According to hybrid DFT (HSE06), Hg2CdZnS4 (#82) (carriers: both) has a me* (HSE06, lightest direction) of 0.14 m_0, a HSE06 conduction-band effective mass in the heavy-mass direction of 0.14 m_0, an assured HSE06 electron DOS effective mass of 0.13 m_0, a HSE06 Fermi surface complexity factor for electrons of 0.9, an assured HSE06 conduction-band complexity factor of 0.9 and a smallest HSE06 direct gap between the first and second conduction bands near the band edge of 2.71 eV. According to hybrid DFT (HSE06), TlY3O6 (#206) (carriers: electrons) has a me* (HSE06, lightest direction) of 0.37 m_0, a HSE06 conduction-band effective mass in the heavy-mass direction of 0.37 m_0, an assured HSE06 electron DOS effective mass of 0.36 m_0, a HSE06 Fermi surface complexity factor for electrons of 1, an assured HSE06 conduction-band complexity factor of 1 and a smallest HSE06 direct gap between the first and second conduction bands near the band edge of 2.08 eV. At the hybrid DFT (HSE06) level, In5As3S3 (#25) (carriers: electrons) shows a me* (HSE06, lightest direction) of 0.10 m_0, a HSE06 conduction-band effective mass in the heavy-mass direction of 0.15 m_0, an assured HSE06 electron DOS effective mass of 0.12 m_0, a HSE06 Fermi surface complexity factor for electrons of 0.9, an assured HSE06 conduction-band complexity factor of 0.9 and a smallest HSE06 direct gap between the first and second conduction bands near the band edge of 1.42 eV. At the hybrid DFT (HSE06) level, Ag2BeSiTe4 (#82) (carriers: electrons) shows a me* (HSE06, lightest direction) of 0.33 m_0, a HSE06 conduction-band effective mass in the heavy-mass direction of 0.41 m_0, an assured HSE06 electron DOS effective mass of 0.58 m_0, a HSE06 Fermi surface complexity factor for electrons of 2.1, an assured HSE06 conduction-band complexity factor of 2.1 and a smallest HSE06 direct gap between the first and second conduction bands near the band edge of 0.30 eV. At the hybrid DFT (HSE06) level, Ag8InGa7O16 (#12) (carriers: electrons) shows a me* (HSE06, lightest direction) of 0.25 m_0, a HSE06 conduction-band effective mass in the heavy-mass direction of 0.47 m_0, an assured HSE06 electron DOS effective mass of 0.38 m_0, a HSE06 Fermi surface complexity factor for electrons of 1, an assured HSE06 conduction-band complexity factor of 1 and a smallest HSE06 direct gap between the first and second conduction bands near the band edge of 2.05 eV. At the hybrid DFT (HSE06) level, Ba2SrUO6 (#225) (remark: or more) shows a me* (HSE06, lightest direction) of 50 m_0 and a HSE06 conduction-band effective mass in the heavy-mass direction of 50 m_0. According to hybrid DFT (HSE06), Mn24SnSi7O32F16 (#8) (carriers: electrons) (remark: without spin-orbit coupling) has a me* (HSE06, lightest direction) of 0.59 m_0, a HSE06 conduction-band effective mass in the heavy-mass direction of 0.76 m_0, an assured HSE06 electron DOS effective mass of 0.47 m_0, a HSE06 Fermi surface complexity factor for electrons of 0.6, an assured HSE06 conduction-band complexity factor of 0.6 and a smallest HSE06 direct gap between the first and second conduction bands near the band edge of 1.15 eV. According to hybrid DFT (HSE06), YSc3O6 (#206) (carriers: electrons) has a me* (HSE06, lightest direction) of 1.06 m_0, a HSE06 conduction-band effective mass in the heavy-mass direction of 1.06 m_0, an assured HSE06 electron DOS effective mass of 1.04 m_0, a HSE06 Fermi surface complexity factor for electrons of 1, an assured HSE06 conduction-band complexity factor of 1 and a smallest HSE06 direct gap between the first and second conduction bands near the band edge of 0.60 eV. At the hybrid DFT (HSE06) level, Zn5In2Te8 (#119) (carriers: electrons) shows a me* (HSE06, lightest direction) of 0.18 m_0, a HSE06 conduction-band effective mass in the heavy-mass direction of 0.19 m_0, an assured HSE06 electron DOS effective mass of 0.21 m_0, a HSE06 Fermi surface complexity factor for electrons of 1.2, an assured HSE06 conduction-band complexity factor of 1.2 and a smallest HSE06 direct gap between the first and second conduction bands near the band edge of 0.02 eV. According to hybrid DFT (HSE06), Ca3Ga4O9 (#2) (carriers: electrons) has a me* (HSE06, lightest direction) of 0.38 m_0, a HSE06 conduction-band effective mass in the heavy-mass direction of 0.41 m_0, an assured HSE06 electron DOS effective mass of 0.40 m_0, a HSE06 Fermi surface complexity factor for electrons of 1, an assured HSE06 conduction-band complexity factor of 1 and a smallest HSE06 direct gap between the first and second conduction bands near the band edge of 2.04 eV. According to hybrid DFT (HSE06), ordered InAs0.5P0.5 (#115) (carriers: electrons) has a me* (HSE06, lightest direction) of 0.05 m_0, a HSE06 conduction-band effective mass in the heavy-mass direction of 0.06 m_0, an assured HSE06 electron DOS effective mass of 0.05 m_0, a HSE06 Fermi surface complexity factor for electrons of 0.9, an assured HSE06 conduction-band complexity factor of 0.9 and a smallest HSE06 direct gap between the first and second conduction bands near the band edge of 1.34 eV. At the hybrid DFT (HSE06) level, HfZrO4 (P-4m2) (carriers: electrons) shows a me* (HSE06, lightest direction) of 0.72 m_0, a HSE06 conduction-band effective mass in the heavy-mass direction of 2.42 m_0, an assured HSE06 electron DOS effective mass of 1.02 m_0, a HSE06 Fermi surface complexity factor for electrons of 1.1, an assured HSE06 conduction-band complexity factor of 1.1 and a smallest HSE06 direct gap between the first and second conduction bands near the band edge of 0.22 eV.